Calculated properties

formula  space group  case  method  remark  result
the gas-phase ion-pair formation e⁻ + MoO2(NMe2)2 → MoO2(NMe2)⁻ + NMe2⁺ (rearranged) + e⁻  -  -  r²SCAN-D4//ωB97X-D3(BJ)  not checked against measurements  thermochemical onset at 0 K 7.94 eV
OSG (SiCOH) with one methyl group per Si atom (modeled as Si₂₂C₂₂O₃₃H₆₆)  -  reaction Si-CH3 + H2S → Si-SH + CH4 of one molecule with one Si-CH3 bond, minimum over the sampled bonds of this type  rev-vdW-DF2 on r²SCAN+rVV10 geometries  barely checked against measurements; the glass is a bond-switching model; probably about 0.2 eV too low, to judge by coupled cluster on molecules  transition-state energy relative to the gas-phase molecule and pristine glass 1.78 eV
Re_3 on ML 1T-PtSe₂  -  most favorable adsorption geometry found, cluster unreacted with the surface  r²SCAN+rVV10  this method missed its lab check; rests on an intact structure that is metastable against reacting with the surface  E_b/n relative to isolated adatoms (positive = attractive) 1.74 eV; ΔE for detaching one adatom to infinite separation on the surface 3.17 eV; energy per atom relative to the bulk metal 4.02 eV; cluster binding energy per atom with respect to atoms in vacuum (> 0 if bound) 3.94 eV
diamond-cubic germanium  Fd3̄m  interstitial H adjacent to a vacancy (Hᵢ–Vac_Ge), at the measured lattice, charge 0, spin 1/2, about Cs symmetry, nucleus: Ge with 3 Ge at 2.46 to 2.48 Å and 1 H at 2.75 Å, with the most spin  DD-PBE0 on HSE06 geometries  probably depends on the cell's size; sensitive to the k-mesh; rough, as it's sensitive to the k-mesh; the isotropic part lacks core polarization  isotropic hyperfine coupling A_iso of the ⁷³Ge nucleus -133 MHz; uniaxial part (A∥ − A_iso)/2 of the Ge-73 hyperfine tensor -11.6 MHz
wurtzite ZnO  P63mc  Pt migration by the interstitial mechanism, path: the lowest for long-range travel within one plane, charge +1  DFT (r2SCAN)  a rival form or path lies close; the supercell may bias an open shell's anisotropy; not checked against measurements  lowest eigenvalue of the saddle-point elastic dipole tensor relative to the orientation-averaged ground state (positive for lattice expansion) -3.2 eV; intermediate principal value of the saddle-point elastic dipole tensor relative to the orientation-averaged ground state (positive = expansive) -1.0 eV; ΔP_max, largest principal elastic dipole of the transition state after subtracting the orientation-averaged ground-state dipole (positive for dilatation of the crystal) 1.8 eV
amorphous gallium zinc oxide with an atomic Ga:Zn ratio of 2:1  -  O atom (bonded to 2 Ga and 1 Zn; 3.68 Å from the defect) at interstitial H (charge -1; as a hydroxyl; nearest metals Ga at 2.5 Å, Zn at 2.6 Å, Ga at 2.7 Å, Zn at 2.7 Å and Zn at 2.9 Å)  DFT (r2SCAN)  such values missed their lab check; a learned potential made the glass; metals trap two of the electrons; includes a lasting rearrangement of the glass; the sign means little, as η is near 1  electric quadrupole coupling constant C_Q of the O-17 nucleus 3.46 MHz; EFG asymmetry parameter η 0.95
amorphous ZnSnO₃ network  -  reaction Sn-O + H2O → Sn-OH + H-O of one molecule with one Sn-O bond, at one 2.29 Å bond picked for a low product, with the attacked Sn bonded to 6 O, and the leaving O to 2 Zn and 2 Sn at angles of 97°, 102° and 133° to the bond, before the molecule comes  r²SCAN+rVV10  a learned potential made the glass  net atomic charge on the attacked Sn (Bader) 2.55 e; Bader charge on the leaving O atom -1.26 e
α-AlF₃(011̄2) at its fivefold-coordinated site  -  ligand transfer F* + SiCl(CH3)3 → Cl* + SiF(CH3)3, which hands Cl to a top Al atom (originally bonded to 5 F), surface unit cell of 1.92 nm²  rev-vdW-DF2//r²SCAN+rVV10  not checked against measurements; the ligand ends on another atom  reaction energy at infinite separation of both reactants and products -0.01 eV; ΔE_des of the gaseous product 0.91 eV
bare GaN(10-10)  -  ordered monolayer of the amine C6H7N (R-NH2 → RNH2*, R = phenyl), 4.06 molecules per nm², 2 per cell  rev-vdW-DF2  protons moved, so the layer isn't quite the equation's product  average number of bonds to the surface 1.5 per molecule; average adsorbate–substrate bond length d(N–Ga) 1.94 Å; bond distance between the adsorbate C and the surface Ga 2.25 Å
AlN(101̄0) passivated with one NH₂ group on every outermost Al and one H atom on every outermost N  -  band of the symmetric N-C stretch of CH3 bonded to N (3 modes per cell) at the reacting site after the step N-H* + Hf(NMe2)4 → N-Hf(NMe2)3* + HNMe2, 0.9 nm² supercell  DFT-PBEsol  not checked against measurements; the product may have lower forms  infrared intensity per cell for polarization perpendicular to the surface 19 km/mol
α-quartz SiO2(0001) with 9.7 geminal silanols per nm², after 9.7 exchanges per nm² of OH for Cl  -  one impact of a neutral 25 eV Ar atom, incident along the normal, aimed at a point 0.1 Å from the highest Si atom, on a line that passes 1.31 Å from Cl 1.5 Å above the top and 0.10 Å from Si at the top, slab at 0 K, depths below the host's highest atom, negative above it  r²SCAN molecular dynamics  one trajectory, not a mean  projectile depth position (t = 1.2 fs) -4.94 Å; projectile depth position (t = 7.1 fs) -4.29 Å; projectile depth position (t = 13 fs) -3.65 Å; projectile depth position (t = 19 fs) -3.02 Å; projectile depth position (t = 24.1 fs) -2.56 Å; projectile depth position (t = 26.9 fs) -2.35 Å
amorphous indium gallium oxide with an atomic In:Ga ratio of 1:2  -  O atom (bonded to 1 In and 2 Ga; 3.53 Å from the defect) at interstitial H (charge -1; as H on metal; nearest metals Ga at 1.8 Å, In at 2.1 Å, In at 2.4 Å, In at 3.3 Å and Ga at 3.5 Å)  DFT (r2SCAN)  such values missed their lab check; a learned potential made the glass; usually not the lowest form at this charge; includes a lasting rearrangement of the glass  electric quadrupole coupling constant C_Q of the O-17 nucleus 5.28 MHz; EFG asymmetry parameter η 0.58
amorphous indium zinc oxide with an atomic In:Zn ratio of 2:1  -  O atom (bonded to 2 In and 2 Zn; 2.86 Å from the defect) at interstitial H (charge +1; as a hydroxyl; nearest metals In at 2.6 Å, Zn at 2.6 Å, In at 2.7 Å, In at 2.7 Å and In at 3.0 Å)  LAK on r²SCAN geometries  such values missed their lab check; a learned potential made the glass; includes a lasting rearrangement of the glass  electric quadrupole coupling constant C_Q of the O-17 nucleus 1.77 MHz
a Ga dangling bond (backed by three N) with added SH near the interface of HfO2 on GaN(0001)  -  0.7 Å into the GaN from interface 1, the Ga face, (0001), of GaN against HfO2  HISS  one site in one model; a lower structure may be missing; the passivant also bonds to other atoms; its depth differs with its charge; the same calculation in HSE06 missed its lab check  E(+2/0) − E_V, with E_V of GaN 1.34 eV
one cobalt adatom on a 1×1 commensurate nickel overlayer two atomic layers thick on Ru(0001)  -  -  DFT-PBEsol  the added element's arrangement is assumed  energy in the hcp hollow less that in the fcc hollow -0.093 eV
gas-phase reaction GeMe3(OAc) → GeMe3 + OAc  -  -  CCSD(T)//PBE0-D3(BJ)  not checked against measurements; the program warned about an electronic state  BDE_298 440.0 kJ/mol
NiSi(010) (clean surface, Pnma indexing, b = shortest axis)  -  N atom (in C8H24N4Ta; bonded to 2 C and Ta, and to Ni of the surface) of reacted Ta(NMe2)5 (split into C8H24N4Ta (on Ni and Si) and C2H6N (on Ni and Si)), θ = 0.44 nm⁻²  r²SCAN+rVV10  the thin slab distorts; the surface is metastable, as it has a lower form; other products may be lower  bond distance R(N–C) 1.47 Å; bond distance R(N–Ta) 2.03 Å; N–Ni bond length to the surface 2.09 Å; vertical position with respect to the top non-H surface atom prior to adsorption 2.4 Å
tetragonal strontium titanium trioxide  I4/mcm  Co substitutional on Ti (Co_Ti), charge 0, spin 1/2, about C1 symmetry, nucleus: O with 1 Co at 1.91 Å, 1 Ti at 1.98 Å and 4 Sr at 2.66 to 2.77 Å, 1.91 Å from the atom with the most spin  hybrid DFT (HSE06)  some of the distortion may be the host's own  local p-channel spin population (PAW-sphere projection) -0.042 electrons
tantalum(IV) carbide  Fm3̄m  vacancy-mediated migration of Sb, Ta-substitutional, in a pair with V_Ta, rich limits at Δμ_i = 0 or zero vacancy formation energy, whichever is reached first, without other compounds  PBEsol on r²SCAN geometries  the same calculation in r2SCAN missed its lab check; diffusion in real samples may be far faster  Q with thermal equilibrium vacancies (Ta-rich limit) 8.54 eV; Q with thermal equilibrium vacancies (C-rich limit) 8.11 eV
Pt adatom on a freestanding 1T-phase HfSe₂ monolayer  -  -  rev-vdW-DF2  not checked against measurements  binding energy of the free neutral atom to the sheet (positive if bound) 4.71 eV
Al₃Ni₂  P3̄m1  vacancy-mediated migration of Mg, occupying the Al lattice site, associated with a missing Al atom  RPBE on r²SCAN geometries  the same calculation in r2SCAN missed its lab check; an upper bound  extrinsic diffusion activation energy (fixed vacancy concentration) 0.65 eV
Ag-segregated Ru(0001)/3C-SiC(111) coincidence interface, Si-terminated  -  solute replacing Ru, d = 1.2 Å from the interface plane, solute density 1/0.76 nm⁻², coincidence cell 4:3, twist 30°, ε(SiC) = 1.4%, 1.4%  DFT (r2SCAN)  not checked against measurements; an idealized interface, with no sites tried inside the SiC  solute segregation energy, referenced to a substitutional site in bulk Ru (negative values favour segregation) -1.06 eV
reaction Rh(C2H4)2(acac)* → Rh(CH3C(O)CHC(CH2)O)(C2H4)2* + H* on Rh(111) precovered with 10.2 Si per nm²  -  1.57 nm² cell, acac: acetylacetonate  rev-vdW-DF2  this method missed its lab check on clean surfaces' barriers; the surface itself rearranges  transition-state energy referenced to the vapour-phase reactant -2.58 eV
non-crystalline Si₂N₂O with functional groups at areal densities of 1.7 nm⁻² (NH₂), 3.4 nm⁻² (OH) and 3.4 nm⁻² (NH)  -  etch step (*N)(*O)2Si(NH2) + HF(g) + NH3(g) → (*N)(*O)SiF(NH2) + *OH + NH3(g) (HF breaking the Si-O back bond, with NH3 as the proton's relay), Si site, starting coordination 2 O (1.63, 1.64 Å) + 2 N (1.71, 1.72 Å), rupture of the 1.63 Å bond, lateral cell area 1.18 nm²  r²SCAN+rVV10  not checked against measurements; one patch of a glass that a learned potential made; one site of one small amorphous model; the surface is metastable, as it has a lower form  reaction energy from separated reactants to separated products at the most favorable site found -0.65 eV
Ga dangling bond with three N back-bonds plus an added H atom near the interface between Si₃N₄ and the polar faces of GaN  -  0.6 Å into the GaN from its (0001) gallium-face interface with Si₃N₄ (interface 1)  hybrid DFT (HSE06)  one site in one model; a lower structure may be missing; the passivant doesn't stay bonded at the defect; the defect moves or rebonds away from this site; not checked against measurements  hydrogen binding energy (> 0 if bound) relative to the interstitial 4.9 Å within GaN, E_F at the CBM of GaN 2.81 eV
Cu(100) with subsurface interstitial H  -  weakest-bound of 6 H_ads per cell (10.2 nm⁻²) taken to its lowest-energy H_sub site ≤ 2.15 Å deep, the rest remaining H_ads  BEEF-vdW on rescaled rev-vdW-DF2 geometries  the same calculation in rev-vdW-DF2 missed its lab check on pure metals; a host atom moved far off its site; metastable, as a structure with another adatom moved lies lower; reference state: metastable, as a structure with another adatom moved lies lower  ΔE relative to on-surface H 0.20 eV
gas-phase proton-transfer reaction B(CH₃)₂(OCH₃) + CH₃OH → B(CH₃)(OCH₃)₂ + CH₄  -  -  ωB97M-V//ωB97X-D3(BJ)  -  Δ_rH(298 K) -136.3 kJ/mol; reaction free energy ΔG at 100 °C and 1 bar -124.8 kJ/mol; reaction free energy ΔG at 200 °C and 1 bar -121.6 kJ/mol; reaction free energy ΔG at 300 °C and 1 bar -118.4 kJ/mol; reaction free energy ΔG at 400 °C and 1 bar -115.1 kJ/mol
gaseous Se(tBu)2  -  name: bis(tert-butyl)selenium  ωB97X-D3(BJ)  -  ZPE correction 6.695 eV
HCl(ad) → Cl(ad) + H(ad) on the Si-terminated NbSi₂(101̄2) slab pre-dosed with 13.7 F per nm²  -  1.53 nm² surface supercell  RPBE//rev-vdW-DF2  not checked against measurements; the surface itself rearranges; may include a further rebuilding of the surface  reaction energy at infinite separation of the adsorbed species -0.32 eV
2H-MoS2  P63/mmc  N on S's site next to Se on S's site, 2H polytype, at the measured lattice, charge 0, C1 symmetry, local vibrational mode: the 4th highest of 4, mostly of atoms other than the defect's N, in a phonon gap  DFT (r2SCAN)  -  fraction of the mode's kinetic energy on a Mo atom 2.00 Å from the defect's N atom (larger fraction of 2 such atoms) 0.19; lesser of the fractional contributions to the mode kinetic energy from the 2 Mo neighbours 2.00 Å away from the N of the defect 0.19; fractional contribution to the mode kinetic energy from a Mo neighbour 2.01 Å away from the N of the defect 0.14; kinetic energy fraction of the mode localized on a Se atom near the defect 0.04
Y₂O₃ (bixbyite), (111) surface, no adsorbates  -  ligand transfer O* + SiF4 → O-SiF3* + F*, which hands F to a top Y atom (originally bonded to 5 O), surface unit cell of 1.94 nm²  r²SCAN+rVV10  -  zero-point vibrational energy correction to the barrier from the adsorbed state 0.00 eV; zero-point contribution to the energy of the transition state above the separated reactants 0.02 eV; zero-point correction to the adsorption energy before reaction 0.02 eV
hydroxylated monoclinic ZrO₂(1̄11) surface (4.5 bridging OH/nm²)  -  surface Zr atom (bonded to H and 6 O; 1.2 Å below the adsorbate-free surface's top heavy atom) beside intact adsorbed Si2H6, θ = 0.75 nm⁻²  r²SCAN ΔSCF on r²SCAN+rVV10 geometries  its lab check passed, but had no case like this; a bond of the surface opens; less sure for a transition metal in a compound  XPS chemical shift of Zr 3d5/2 from the substrate component 0.03 eV; Zr 3d5/2 XPS shift due to initial-state effects, measured from the substrate's own peak 0.10 eV; final-state term of ΔE_B(Zr 3d5/2) relative to the substrate peak -0.07 eV